{"formula": "unsupported 6-cation-layer ZrO₂ (001) slab cleaved from the antipolar Pbca phase", "case": "indexed on a 10.1 × 5.3 × 5.1 Å cell, bare, doped with 2 Gd for Zr and 1 O vacancy per 53 Å² cell, dopants in the outermost cation layer", "xc": "one-shot HSE06 on r2SCAN+rVV10 orbitals and geometries", "remark": "the same calculation in r2SCAN+rVV10 missed its lab check; includes a lasting rearrangement of the host; the doped film is only metastable with the dopants in the middle; includes a rearrangement of a face with the dopants in the middle", "energy of segregation from the middle of the film (negative if exothermic) [eV per Gd]": -0.498}